non-crystalline Ga-Zn oxide of metal composition Ga:Zn = 1:2, O atom (bonded to 4 Zn; 3.14 Å from the defect) at an O vacancy (charge +2; the missing O was bonded to 1 Ga and 3 Zn; nearest metals Ga at 2.1 Å, Zn at 2.4 Å, Zn at 2.4 Å, Zn at 2.6 Å and Zn at 3.3 Å); r2SCAN meta-GGA (remark: not checked against measurements; a learned potential made the glass; includes a lasting rearrangement of the glass; without the cell's charged background, about 0.2 eV higher per unit of positive charge; with the core hole its sign may differ); initial-state O 1s binding-energy shift (relative to its element's mean in the defect-free film) 0.04 eV; initial-state O 1s binding-energy shift (relative to the same atom without the defect) 0.10 eV
amorphous In-Zn oxide (In:Zn = 1:2), O atom (bonded to 1 In and 3 Zn; 2.88 Å from the defect) at an O vacancy holding one H (charge +1; as H on metal; the missing O was bonded to 1 In and 3 Zn; nearest metals Zn at 1.9 Å, Zn at 1.9 Å, In at 2.4 Å, Zn at 2.8 Å and In at 3.0 Å); r2SCAN meta-GGA (remark: not checked against measurements; a learned potential made the glass; includes a lasting rearrangement of the glass; without the cell's charged background, about 0.2 eV higher per unit of positive charge; with the core hole its sign may differ); initial-state O 1s binding-energy shift (relative to its element's mean in the defect-free film) 0.39 eV; initial-state O 1s binding-energy shift (relative to the same atom without the defect) -0.26 eV
amorphous In-Ga-Zn oxide (In:Ga:Zn = 10:1:1), O atom (neighbours In at 2.07 Å (which has 5 O), In at 2.18 Å (6 O), In at 2.18 Å (6 O); 1.93 Å from the defect) at an O vacancy (charge +2; the missing O was bonded to 4 In; nearest metals In at 2.1 Å, In at 2.2 Å, In at 2.5 Å, In at 2.7 Å and In at 3.0 Å); r2SCAN meta-GGA (remark: not checked against measurements; a learned potential made the glass; includes a lasting rearrangement of the glass; without the cell's charged background, about 0.2 eV higher per unit of positive charge; with the core hole its sign may differ); initial-state O 1s binding-energy shift (relative to its element's mean in the defect-free film) -0.36 eV; initial-state O 1s binding-energy shift (relative to the same atom without the defect) -0.46 eV
amorphous In-Zn oxide (In:Zn = 5:1), O atom (bonded to 4 In; 3.64 Å from the defect) at interstitial H (charge -1; as a hydroxyl; nearest metals In at 2.6 Å, In at 3.0 Å, In at 3.0 Å, In at 3.3 Å and In at 3.3 Å); r2SCAN meta-GGA (remark: not checked against measurements; a learned potential made the glass; the structure isn't a minimum in HSE06; it may ionize in a larger cell; metals trap two of the electrons, and in HSE06 such forms are almost never as stable as charge +1; includes a lasting rearrangement of the glass; without the cell's charged background, about 0.2 eV higher per unit of positive charge; with the core hole its sign may differ); initial-state O 1s binding-energy shift (relative to its element's mean in the defect-free film) 0.39 eV; initial-state O 1s binding-energy shift (relative to the same atom without the defect) 0.21 eV
amorphous InGaZnO_x (In/Ga/Zn molar ratio 1/4/1), O atom (bonded to 3 Ga and 1 Zn; 3.48 Å from the defect) at an O vacancy with one H 2.0 Å away (charge -1; as H on metal; the missing O was bonded to 1 In and 2 Ga; the metals nearest to the vacant site are Ga at 1.5 Å, In at 1.6 Å, Ga at 2.3 Å, Ga at 3.3 Å and Zn at 3.6 Å); r2SCAN meta-GGA (remark: not checked against measurements; a learned potential made the glass; metals trap two of the electrons, and in HSE06 such forms are almost never as stable as charge +1; without the cell's charged background, about 0.2 eV higher per unit of positive charge; with the core hole its sign may differ); initial-state O 1s binding-energy shift (relative to its element's mean in the defect-free film) 1.20 eV; initial-state O 1s binding-energy shift (relative to the same atom without the defect) -0.12 eV
amorphous InGaZnO_x (In/Ga/Zn molar ratio 5/1/6), O atom (bonded to 4 Zn; 3.93 Å from the defect) at interstitial H (charge -1; as H on metal; nearest metals In at 1.8 Å, Ga at 2.2 Å, Zn at 2.6 Å, Zn at 2.7 Å and Ga at 2.9 Å); r2SCAN meta-GGA (remark: not checked against measurements; a learned potential made the glass; usually not the lowest form at this charge; without the cell's charged background, about 0.2 eV higher per unit of positive charge; with the core hole its sign may differ); initial-state O 1s binding-energy shift (relative to its element's mean in the defect-free film) 0.65 eV; initial-state O 1s binding-energy shift (relative to the same atom without the defect) -0.01 eV
non-crystalline In-Ga oxide of metal composition In:Ga = 1:2, O atom (bonded to 2 In and 1 Ga; to 1 In and 2 Ga without the defect; 3.31 Å from the defect) at an O vacancy (charge +2; the missing O was bonded to 3 In and 1 Ga; nearest metals Ga at 2.3 Å, In at 2.3 Å, In at 2.4 Å, In at 2.7 Å and Ga at 2.9 Å); r2SCAN meta-GGA (remark: not checked against measurements; a learned potential made the glass; without the cell's charged background, about 0.2 eV higher per unit of positive charge; with the core hole its sign may differ); initial-state O 1s binding-energy shift (relative to its element's mean in the defect-free film) -0.67 eV; initial-state O 1s binding-energy shift (relative to the same atom without the defect) -0.17 eV
non-crystalline Ga-Zn oxide of metal composition Ga:Zn = 2:1, O atom (bonded to 1 Ga and 2 Zn; to 1 Ga and 3 Zn without the defect; 2.90 Å from the defect) at an O vacancy holding two H (charge 0; as two H on metals; the missing O was bonded to 2 Ga and 1 Zn; nearest metals Ga at 1.7 Å, Zn at 1.8 Å, Ga at 2.1 Å, Ga at 3.0 Å and Ga at 3.3 Å); r2SCAN meta-GGA (remark: not checked against measurements; a learned potential made the glass; with the core hole its sign may differ); initial-state O 1s binding-energy shift (relative to its element's mean in the defect-free film) -0.29 eV; initial-state O 1s binding-energy shift (relative to the same atom without the defect) -0.18 eV
amorphous Ga2O3, O atom (bonded to 3 Ga; 2.56 Å from the defect) (the higher in shift of 2 such) at an O vacancy holding one H (charge +1; as H on metal; the missing O was bonded to 3 Ga; nearest metals Ga at 1.7 Å, Ga at 2.1 Å, Ga at 2.3 Å, Ga at 3.3 Å and Ga at 3.3 Å); r2SCAN meta-GGA (remark: not checked against measurements; a learned potential made the glass; without the cell's charged background, about 0.2 eV higher per unit of positive charge; with the core hole its sign may differ); initial-state O 1s binding-energy shift (relative to its element's mean in the defect-free film) 0.09 eV; initial-state O 1s binding-energy shift (relative to the same atom without the defect) -0.28 eV
amorphous In-Zn oxide (In:Zn = 1:1), O atom (bonded to 2 In and 2 Zn; 3.62 Å from the defect) at an O vacancy with one H 4.1 Å away (charge -1; as H on metal; the missing O was bonded to 2 In and 2 Zn; the metals nearest to the vacant site are Zn at 1.6 Å, In at 1.8 Å, In at 2.5 Å, In at 3.1 Å and Zn at 3.3 Å); r2SCAN meta-GGA (remark: not checked against measurements; a learned potential made the glass; metals trap two of the electrons, and in HSE06 such forms are almost never as stable as charge +1; without the cell's charged background, about 0.2 eV higher per unit of positive charge; with the core hole its sign may differ); initial-state O 1s binding-energy shift (relative to its element's mean in the defect-free film) -0.10 eV; initial-state O 1s binding-energy shift (relative to the same atom without the defect) -0.03 eV
amorphous In-Ga-Zn oxide (In:Ga:Zn = 1:3:2), O atom (bonded to 1 In and 2 Ga; 3.86 Å from the defect) at interstitial H (charge -1; as a hydroxyl; nearest metals Zn at 2.4 Å, Zn at 2.4 Å, Zn at 2.4 Å, Ga at 2.6 Å and In at 2.7 Å); r2SCAN meta-GGA (remark: not checked against measurements; a learned potential made the glass; metals trap two of the electrons, and in HSE06 such forms are almost never as stable as charge +1; includes a lasting rearrangement of the glass; without the cell's charged background, about 0.2 eV higher per unit of positive charge; with the core hole its sign may differ); initial-state O 1s binding-energy shift (relative to its element's mean in the defect-free film) 0.15 eV; initial-state O 1s binding-energy shift (relative to the same atom without the defect) -0.34 eV
non-crystalline Ga-Zn oxide of metal composition Ga:Zn = 1:1, O atom (bonded to 3 Ga; 3.62 Å from the defect) at an O vacancy (charge +2; the missing O was bonded to 3 Ga; nearest metals Ga at 1.8 Å, Ga at 1.8 Å, Ga at 2.3 Å, Zn at 3.3 Å and Zn at 3.4 Å); r2SCAN meta-GGA (remark: not checked against measurements; a learned potential made the glass; includes a lasting rearrangement of the glass; without the cell's charged background, about 0.2 eV higher per unit of positive charge; with the core hole its sign may differ); initial-state O 1s binding-energy shift (relative to its element's mean in the defect-free film) 0.43 eV; initial-state O 1s binding-energy shift (relative to the same atom without the defect) 0.07 eV
non-crystalline Ga-Zn oxide of metal composition Ga:Zn = 5:1, O atom (of a hydroxyl; neighbours Ga at 1.88 Å (which has 5 O), Ga at 2.09 Å (5 O); H at 0.990 Å; 0.99 Å from the defect) at interstitial H (charge -1; as a hydroxyl; nearest metals Zn at 2.3 Å, Ga at 2.3 Å, Ga at 2.4 Å, Ga at 2.7 Å and Ga at 3.0 Å); r2SCAN meta-GGA (remark: not checked against measurements; a learned potential made the glass; metals trap two of the electrons; includes a lasting rearrangement of the glass; without the cell's charged background, about 0.2 eV higher per unit of positive charge; with the core hole its sign may differ); initial-state O 1s binding-energy shift (relative to its element's mean in the defect-free film) 0.86 eV; initial-state O 1s binding-energy shift (relative to the same atom without the defect) 0.98 eV
amorphous InGaZnO_x (In/Ga/Zn molar ratio 1/3/6), O atom (bonded to 2 Ga and 1 Zn; 3.55 Å from the defect) at an O vacancy holding one H (charge -1; as H on metal; the missing O was bonded to 1 In, 1 Ga and 2 Zn; nearest metals Zn at 1.5 Å, Ga at 1.7 Å, Zn at 2.0 Å, In at 2.6 Å and Ga at 3.5 Å); r2SCAN meta-GGA (remark: not checked against measurements; a learned potential made the glass; metals trap two of the electrons, and in HSE06 such forms are almost never as stable as charge +1; without the cell's charged background, about 0.2 eV higher per unit of positive charge; with the core hole its sign may differ); initial-state O 1s binding-energy shift (relative to its element's mean in the defect-free film) -0.22 eV; initial-state O 1s binding-energy shift (relative to the same atom without the defect) -0.14 eV
amorphous InGaZnO_x (In/Ga/Zn molar ratio 4/1/1), O atom (bonded to 2 In and 1 Zn; 3.27 Å from the defect) at an O vacancy (charge +2; the missing O was bonded to 3 In; nearest metals In at 2.3 Å, In at 2.5 Å, In at 2.8 Å, In at 3.0 Å and In at 3.1 Å); r2SCAN meta-GGA (remark: not checked against measurements; a learned potential made the glass; without the cell's charged background, about 0.2 eV higher per unit of positive charge; with the core hole its sign may differ); initial-state O 1s binding-energy shift (relative to its element's mean in the defect-free film) -0.11 eV; initial-state O 1s binding-energy shift (relative to the same atom without the defect) 0.11 eV
amorphous InGaZnO_x (In/Ga/Zn molar ratio 2/1/3), O vacancy holding one H (charge -1; with two electrons trapped on metals); r2SCAN meta-GGA (remark: not checked against measurements; a learned potential made the glass; without the cell's charged background, about 0.2 eV higher per unit of positive charge; with the core hole its sign may differ; most sites may ionize in a larger cell; some sites aren't minima in HSE06; some sites include a lasting rearrangement of the glass; most sites are probably less stable than at charge +1); initial-state O 1s binding-energy shift (averaged over the O within 4 Å of the defect, relative to the same atoms without it, mean over 25 sites) -0.05 eV; initial-state O 1s binding-energy shift (averaged over the O within 4 Å of the defect, relative to the same atoms without it, lowest of 25 sites) -0.15 eV; initial-state O 1s binding-energy shift (averaged over the O within 4 Å of the defect, relative to the same atoms without it, highest of 25 sites) 0.12 eV
amorphous In-Zn oxide (In:Zn = 2:1), O atom (bonded to 3 In and 1 Zn; 3.48 Å from the defect) at an O vacancy (charge 0; the missing O was bonded to 3 In; nearest metals In at 1.6 Å, In at 2.0 Å, In at 2.4 Å, Zn at 3.1 Å and In at 3.5 Å); r2SCAN meta-GGA (remark: not checked against measurements; a learned potential made the glass; with the core hole its sign may differ); initial-state O 1s binding-energy shift (relative to its element's mean in the defect-free film) 0.33 eV; initial-state O 1s binding-energy shift (relative to the same atom without the defect) 0.21 eV
non-crystalline In-Zn oxide of metal composition In:Zn = 1:5, O atom (bonded to 4 Zn; 3.81 Å from the defect) at an O vacancy holding two H (charge 0; as two H on metals; the missing O was bonded to 2 In and 2 Zn; nearest metals Zn at 1.9 Å, In at 2.2 Å, In at 2.5 Å, Zn at 2.7 Å and Zn at 3.6 Å); r2SCAN meta-GGA (remark: not checked against measurements; a learned potential made the glass; with the core hole its sign may differ); initial-state O 1s binding-energy shift (relative to its element's mean in the defect-free film) -0.01 eV; initial-state O 1s binding-energy shift (relative to the same atom without the defect) 0.02 eV
non-crystalline In-Ga oxide of metal composition In:Ga = 3:1, O atom (neighbours In at 2.14 Å (which has 4 O), In at 2.15 Å (5 O), In at 2.29 Å (5 O), In at 2.37 Å (6 O)), defect-free, melt-quenched sample 6; r2SCAN meta-GGA (remark: not checked against measurements; a learned potential made the glass); initial-state O 1s binding-energy shift (relative to its element's mean in the defect-free film) 0.83 eV
amorphous InGaZnO4 (cooled at 3 K/ps), O atom (neighbours Zn at 1.86 Å (which has 4 O), Ga at 1.88 Å (4 O), Ga at 2.00 Å (5 O); 3.58 Å from the defect) at an O vacancy with one H 2.3 Å away (charge -1; as H on metal; the missing O was bonded to 2 In and 1 Ga; the metals nearest to the vacant site are Ga at 1.4 Å, In at 1.8 Å, In at 2.2 Å, Ga at 3.3 Å and Zn at 3.5 Å); r2SCAN meta-GGA (remark: not checked against measurements; a learned potential made the glass; metals trap two of the electrons, and in HSE06 such forms are almost never as stable as charge +1; without the cell's charged background, about 0.2 eV higher per unit of positive charge; with the core hole its sign may differ); initial-state O 1s binding-energy shift (relative to its element's mean in the defect-free film) -0.53 eV; initial-state O 1s binding-energy shift (relative to the same atom without the defect) -1.09 eV
amorphous InGaZnO_x (In/Ga/Zn molar ratio 1/1/4), O atom (of a hydroxyl; neighbours Ga at 1.87 Å (which has 4 O), Zn at 2.10 Å (4 O), Zn at 2.25 Å (4 O); H at 0.986 Å; 0.99 Å from the defect) at interstitial H (charge -1; as a hydroxyl; nearest metals Ga at 2.4 Å, Ga at 2.6 Å, Ga at 2.6 Å, Zn at 2.7 Å and Zn at 2.8 Å); r2SCAN meta-GGA (remark: not checked against measurements; a learned potential made the glass; it may ionize in a larger cell; metals trap two of the electrons, and in HSE06 such forms are almost never as stable as charge +1; includes a lasting rearrangement of the glass; without the cell's charged background, about 0.2 eV higher per unit of positive charge; with the core hole its sign may differ); initial-state O 1s binding-energy shift (relative to its element's mean in the defect-free film) 1.41 eV; initial-state O 1s binding-energy shift (relative to the same atom without the defect) 1.30 eV
amorphous InGaZnO_x (In/Ga/Zn molar ratio 1/2/1), O atom (bonded to 2 Ga and 1 Zn; 3.71 Å from the defect) at interstitial H (charge +1; as a hydroxyl; nearest metals Ga at 2.3 Å, Ga at 2.6 Å, In at 2.7 Å, Ga at 2.8 Å and In at 3.0 Å); r2SCAN meta-GGA (remark: not checked against measurements; a learned potential made the glass; without the cell's charged background, about 0.2 eV higher per unit of positive charge; with the core hole its sign may differ); initial-state O 1s binding-energy shift (relative to its element's mean in the defect-free film) 0.20 eV; initial-state O 1s binding-energy shift (relative to the same atom without the defect) 0.28 eV
amorphous In-Zn oxide (In:Zn = 1:3), O atom (bonded to 2 In and 2 Zn; 2.79 Å from the defect) at interstitial H (charge -1; as a hydroxyl; nearest metals Zn at 2.4 Å, Zn at 2.7 Å, Zn at 2.7 Å, In at 2.8 Å and In at 2.9 Å); r2SCAN meta-GGA (remark: not checked against measurements; a learned potential made the glass; it may ionize in a larger cell; metals trap two of the electrons, and in HSE06 such forms are almost never as stable as charge +1; includes a lasting rearrangement of the glass; without the cell's charged background, about 0.2 eV higher per unit of positive charge; with the core hole its sign may differ); initial-state O 1s binding-energy shift (relative to its element's mean in the defect-free film) -0.09 eV; initial-state O 1s binding-energy shift (relative to the same atom without the defect) -0.03 eV
amorphous In-Ga oxide (In:Ga = 1:1), O atom (bonded to 1 In and 2 Ga; 2.83 Å from the defect) at an O vacancy (charge 0; the missing O was bonded to 1 In and 2 Ga; nearest metals In at 1.3 Å, Ga at 1.6 Å, In at 3.5 Å, Ga at 3.5 Å and Ga at 3.5 Å); r2SCAN meta-GGA (remark: not checked against measurements; a learned potential made the glass; includes a lasting rearrangement of the glass; with the core hole its sign may differ); initial-state O 1s binding-energy shift (relative to its element's mean in the defect-free film) 0.16 eV; initial-state O 1s binding-energy shift (relative to the same atom without the defect) -0.23 eV